Simulation summary

formula & symmetry & system & observed & method & enthalpy of formation [eV per atom] \\
\hline
silicon sesquitelluride & P-31m, trigonal & - & Si2Te3 (P-31c): formation enthalpy = -18.3 kcal/mol (mass spectrometry of vapour) & r2SCAN+rVV10 & 0.0 \\
Ge10Se3 & Im-3, cubic & - & - & r2SCAN+rVV10 & -0.1 \\
AgBiO2 & C2/c, monoclinic & - & - & r2SCANh & -0.8 \\
PbGa4S4 & Pa-3, cubic & - & - & HSEsol & -0.6 \\
thulium orthoborate & P-62c, hexagonal & - & - & PBE0 & -3.2 \\
ScTiN2 & Fd-3m, cubic & - & - & DFT-r2SCAN & -2.1 \\
Mn3Ni2Rh & P-3m1, trigonal & - & - & DFT-r2SCAN & -0.4 \\
Lu3O4F & C2, monoclinic & - & - & DFT-r2SCAN & -3.8 \\
Ga2Ge2S7 & Cmc21 & - & - & DFT-r2SCAN & -0.6 \\
rhombohedral Ba2BiTaO6 & - & - & - & DFT-r2SCAN & -2.8 \\
Ag3Ru4Te8SBr & Pmn21, orthorhombic & - & - & r2SCAN+rVV10 & -0.3 \\
Mg2HfZr3N6 & P3m1, trigonal & - & - & DFT-r2SCAN & -1.6 \\
Ca3P2F4 & C2221 & - & - & DFT-r2SCAN & -3.1 \\
Li2Se2 & R-3m & - & - & r2SCAN+D4 & -0.9 \\
Ga3Rh5O12 & R3, rhombohedral & - & - & DFT-r2SCAN & -1.3 \\
Hf4Ru3CuSb4 & P-43m, cubic & - & - & DFT-r2SCAN & -0.6 \\
MnTi2O4 & Pnnm, orthorhombic & - & - & DFT-r2SCAN & -2.8 \\
WRuOs & Cmcm, orthorhombic & - & - & DFT-r2SCAN & 0.0 \\
MnBe & Pm-3m, cubic & - & - & DFT-PBEsol & 0.0 \\
Li2Sn2Te3 & R-3m, rhombohedral & - & - & r2SCAN+rVV10 & -0.6 \\
WAl2C2 & P63/mmc & - & - & DFT-HSE06 & 0.0 \\
Nd7ThB48 & I4/mmm, tetragonal & - & - & DFT-r2SCAN & -0.5 \\
Li2PtC2 & P-3m1 & - & - & DFT-HSE06 & -0.2 \\
Si3O6S & Cm & no spin & - & r2SCAN+rVV10 & -2.7 \\
LiBeSb & R3m, rhombohedral & - & - & r2SCAN+rVV10 & -0.3 \\
TaNb2HO3 & P4/mmm, tetragonal & - & - & DFT-r2SCAN & -1.9 \\
Cs2BeTiO4 & F-43m, cubic & - & - & PBE0 & -2.5 \\
NaBaTiTaO6 & R3m, rhombohedral & - & - & DFT-r2SCAN & -3.1 \\
KNa8V3O3S9 & Cmc21 & - & - & DFT-HSE06 & -1.5 \\
osmium ditelluride & Pnma, orthorhombic & - & - & DFT-r2SCAN & -0.1 \\
ScAlTeO6 & P42nm & - & - & DFT-r2SCAN & -2.5 \\
Li2BiSbS4 & R-3m, rhombohedral & - & - & r2SCAN+rVV10 & -0.8 \\